Calculated properties

At the r2SCAN+rVV10 level, thiophene adsorbed on diamond(100)-(2×1), with one H on each dimer atom (intact molecule, surface coverage 0.99 nm^-2) shows a minimum non-bonding separation of adsorbate S from surface H of 3.02 Å.
At the r2SCAN+rVV10 level, BuSH adsorbed on β-Si3N4(0001) with 6.0 NH2 and 6.0 NH per nm² (intact molecule, surface coverage 0.67 nm^-2) shows a minimum non-bonding separation of adsorbate S from surface H of 2.71 Å.
According to r2SCAN+rVV10, EtSH adsorbed on Ge(100)-(2×1), with one H on each dimer atom (intact molecule, surface coverage 0.78 nm^-2) has a minimum non-bonding separation of adsorbate S from surface H of 3.03 Å.
At the r2SCAN+rVV10 level, EtSH adsorbed on TiN(111), with a full layer of NH in the places of the next N (coverage 1.08 per nm², intact) (remark: an idealized termination) shows a minimum non-bonding separation of adsorbate S from surface H of 2.71 Å.